Calculated properties

Calculations on thermal ALD of MoSi2 on Mo/Si-terminated tetragonal MoSi2(110) from MoF5, then Si3H8 (doses: 10 Pa for 2 s then 100 Pa for 10 s, with 5 s purges) with a mean-field microkinetic model on RPBE//rev-vdW-DF2 (worse than guessing on published processes) (remark: this model missed its lab check; growth from the precursor alone may be false; some by-products' volatility is assumed; no growth of MoSi2; that may be false, as this functional puts deposition too far uphill; the amount may depend on the film's assumed reach; a gap in growth may be false, as a full layer can jam in the model) yield a net number of Mo atoms deposited per unit area per cycle at 200 °C of 0.00 atoms/nm² and a net number of Si atoms deposited per unit area per cycle at 200 °C of 0.00 atoms/nm².

Calculations on thermal ALD of Mo on Mo(111) using Mo(N(CH3)2)4 and NH3 (doses: 10 Pa for 2 s then 100 Pa for 10 s, with 5 s purges) with a mean-field microkinetic model on RPBE//rev-vdW-DF2 (worse than guessing on published processes) (remark: this model missed its lab check; the model has no sink for the precursor's carbon, so any that stays limits growth; saturation is unsure, as dense layers rebuild the surface; no growth of Mo, with solid Mo2C favoured; that may be false, as this functional puts deposition too far uphill) yield a net number of Mo atoms deposited per unit area per cycle at 100 °C of 0.00 atoms/nm², a net number of Mo atoms deposited per unit area per cycle at 200 °C of 0.00 atoms/nm², a net number of Mo atoms deposited per unit area per cycle at 300 °C of 0.00 atoms/nm² and a net number of Mo atoms deposited per unit area per cycle at 400 °C of 0.00 atoms/nm².